Calculated properties

- bare anatase TiO2(101), O atom (bonded to 2 O) of intact adsorbed O3, coverage 0.86 per nm²: r2SCAN+rVV10 shortest bond length O-O 1.23 Å, longest bond length O-O 1.29 Å, height above the adsorbate-free surface's top heavy atom 1.5 Å